First-principles data

| Formula | Space group | Method | Absorption cross section per unit volume of a small sphere in water from 400 to 700 nm [μm²/μm³] | Absorption cross section per unit volume of a small sphere in water from 700 to 1350 nm [μm²/μm³] |
|---|---|---|---|---|
| Zr3Pt3ZnAl2 | Amm2 | DFT-r2SCAN | 14 | 4.4 |
| La3Ga8 | Immm | DFT-r2SCAN | 13 | 4.1 |
| Al3Ni4Nb | R-3m | DFT-r2SCAN | 14 | 5.5 |
| IrRh5Sc2 | Pbam | DFT-r2SCAN | 15 | 2.0 |
| Hf6NbBi2 | P-62m | DFT-r2SCAN | 12 | 4.3 |
| BaRhBiSb | Cmcm | r²SCAN+rVV10 | 20 | 9.0 |
| Ca2RhZn6 | P-3m1 | DFT-r2SCAN | 18 | 3.7 |
| RuCoY | Imma | DFT-r2SCAN | 13 | 3.5 |
| Al3Ni2La | Cmcm | DFT-r2SCAN | 16 | 6.0 |
| Y5Ge2B8 | P4/mbm | DFT-r2SCAN | 16 | 6.8 |
| IrRu2Y3 | P4/mmm | DFT-r2SCAN | 21 | 7.3 |
| GaIrV2 | Immm | DFT-r2SCAN | 10 | 3.7 |